First-principles data

IrMoO5 (#38), under 6 GPa by DFT (r2SCAN) → unit-cell parameter a 3.736 Å, lattice constant b 3.885 Å, c-axis lattice parameter 12.26 Å, mass density 6.870 g cm⁻³, mean nearest-neighbor separation 1.870 Å, distance from oxygen to the closest atom in its first coordination shell 1.760 Å
hexagonal HfB2, [0001] axis strained uniaxially by +2% by DFT (r2SCAN) → unit-cell parameter a 3.123 Å, c-axis lattice parameter 3.548 Å, mass density 11.09 g cm⁻³, mean nearest-neighbor separation 2.045 Å, distance from boron to the closest atom in its first coordination shell 1.803 Å, longest B bond length in the first coordination shell 1.803 Å; vs observed: unstrained HfB2 (C32, P6/mmm): a = 3.14, c = 3.47 Å; unstrained HfB2 (hexagonal, P6/mmm): density 11.2 g/cm³ (theoretical density)